Computed values

Crystal, System, Functional, Remark, Standard Gibbs energy change at 25 °C [kJ/mol]
"the aqueous conversion of [Mg(C5H7O2)(H2O)4]⁺ (octahedral, singlet, ligand bound by 2 carbonyl O) to [Mg(C5H7O2)(H2O)3]⁺ (trigonal bipyramidal, singlet, ligand bound by 2 carbonyl O)", "balanced by liquid water; ligand, in any protonation state: acetylacetonate", PBE0-D3(BJ)/SMD//B3LYP-D4 with no outer waters, not checked against measurements, 9.0
"aqueous conversion of [Ga(HCO3)(OH)(H2O)4]⁺ (octahedral, singlet, ligand bound by 1 O, protonated at O) to [Ga(CO3)(H2O)4]⁺ (octahedral, singlet, ligand bound by 2 O)", "balanced by liquid water; ligand, in any protonation state: carbonate", LC-ωPBE-D3(BJ)/SMD//B3LYP-D4 with no outer waters, not checked against measurements, 8.3
"aqueous conversion of [CrF2(OH)3(H2O)]²⁻ (octahedral, quartet) to [CrF2(OH)3]²⁻ (square pyramidal, quartet)", stoichiometry completed with H₂O(l), LC-ωPBE-D3(BJ)/SMD//B3LYP-D4 with no outer waters, not checked against measurements, 12.7
"aqueous conversion of [Pb(C3H4N2)(OH)(H2O)2]⁺ (seesaw, singlet, ligand bound by 1 ring N, protonated at ring N) to [Pb(C3H3N2)(H2O)3]⁺ (seesaw, singlet, ligand bound by 1 ring N)", "balanced by liquid water; ligand, in any protonation state: imidazole", r2SCAN-D4/SMD//B3LYP-D4 with no outer waters, not checked against measurements, 22.5
"aqueous conversion of [Cu(C2H7NO)(H2O)2]⁺ (T-shaped, singlet, ligand bound by 1 amine N, protonated at alcohol O) to [Cu(C2H7NO)(H2O)]⁺ (T-shaped, singlet, ligand bound by 1 alcohol OH and 1 amine N, protonated at coordinated alcohol O)", "balanced by liquid water; ligand, in any protonation state: ethanolamine", LC-ωPBE-D3(BJ)/SMD//B3LYP-D4 with no outer waters, not checked against measurements, -13.7
"the aqueous conversion of [Co(C2H8N2)(H2O)4]³⁺ (octahedral, singlet, ligand bound by 2 amine N) to [Co(C2H9N2)(OH)(H2O)4]³⁺ (octahedral, singlet, ligand bound by 1 amine N, protonated at amine N)", "balanced by liquid water; ligand, in any protonation state: ethylenediamine", PBE0-D3(BJ)/SMD//B3LYP-D4 with no outer waters, not checked against measurements, 35.9
"the aqueous conversion of [CoCl3(H2O)3]⁻ (distorted octahedral, quartet) to [CoCl3(H2O)2]⁻ (trigonal bipyramidal, quartet)", balanced by liquid water, PBE0-D3(BJ)/SMD//B3LYP-D4 with no outer waters, not checked against measurements, -6.0
"aqueous conversion of [MoO2(C2H4NO2)(OH)(H2O)] (distorted octahedral, singlet, ligand bound by 1 amine N and 1 carboxyl O) to [MoO3(C2H5NO2)] (tetrahedral, singlet, ligand bound by 1 carboxyl O, protonated at amine N)", "balanced by liquid water; ligand, in any protonation state: glycinate", r2SCAN-D4/SMD//B3LYP-D4 with no outer waters, not checked against measurements, 1.4